crystal & symmetry & theory & result \\
\hline
TlAg3Br6Cl2 & C2/m & r2SCAN+rVV10 & V/N 26.9 Å3/atom \\
yttrium hypocarbide & P6_3/mmc & r²SCAN & absorptive part of the interband relative permittivity at 0.5 eV 17; absorptive part of the interband relative permittivity at 0.75 eV 16; absorptive part of the interband relative permittivity at 1 eV 10; absorptive part of the interband relative permittivity at 1.25 eV 4.3; absorptive part of the interband relative permittivity at 1.5 eV 5.5; absorptive part of the interband relative permittivity at 2 eV 9.4 \\
Sc2Sn3Bi & I41/amd & r²SCAN & 11 component of the elastic stiffness tensor in Voigt notation 110 GPa; 12 component of the elastic stiffness tensor in Voigt notation 65.0 GPa; 13 component of the elastic stiffness tensor in Voigt notation 41.6 GPa; 33 component of the elastic stiffness tensor in Voigt notation 89.0 GPa; 44 component of the elastic stiffness tensor in Voigt notation 28.3 GPa; 66 component of the elastic stiffness tensor in Voigt notation 52.8 GPa \\
Ta2PtTe7 & C2/m & HSE & theoretical band-gap energy (incl. SOC) 0.00 eV \\